Computed values

According to r2SCAN+rVV10, the reaction MeSO3H → O3SMe* + H* (by O-H scission, opening one of the surface's Si-O bonds; MeSO3H = methanesulfonic acid) on amorphous SiO2 with 4.1 OH/nm² (1.45 nm² periodic slab model) (remark: one patch of a glass that a learned potential made; the slab has a lower form) has a H–O separation at the saddle point for the bond that forms of 1.07 Å, an O–Si separation at the saddle point for the bond that forms of 2.00 Å, an O–H separation at the saddle point for the bond that breaks of 1.42 Å, an O–Si separation at the saddle point for the bond that breaks of 1.83 Å and a TS imaginary frequency (lower bound) of 64 cm^-1.
According to r2SCAN+rVV10, the reaction C3H9OSi* + H* → C3H10OSi at a full inhibitor layer of (diethylamino)trimethylsilane (bound by SiMe3(NEt2) + H* → SiC3H9* + C4H11N; 2.5 per nm²) on amorphous HfO2 with 6.7 OH/nm² (1.19 nm² periodic slab model) (remark: one patch of a glass that a learned potential made) has a H–O separation at the saddle point for the bond that forms of 1.18 Å, an O–H separation at the saddle point for the bond that breaks of 1.26 Å, an O–Hf separation at the saddle point for the bond that breaks of 2.36 Å, a TS imaginary frequency (lower bound) of 721 cm^-1 and a ZPE correction to E_a of -0.11 eV.